Calculated properties

At the PBEsol level, the band of the O-H stretch of weakly hydrogen-bonded OH bonded to Si (one mode per cell) at the reacting site after the step O-H* + O-Ru(EtCp)* → (O)2Ru* + EtCpH (earlier: Ru(EtCp)(dmpd) binds at O-H and loses dmpd as Hdmpd; dmpd = 2,4-dimethylpentadienyl) on amorphous SiO2 with 4.1 OH per nm² (1.5 nm² cell) (remark: such values missed their lab check in r2SCAN+rVV10; one small patch, and a learned potential made the glass; the product may have lower forms) shows a harmonic wavenumber of 3629 cm⁻¹.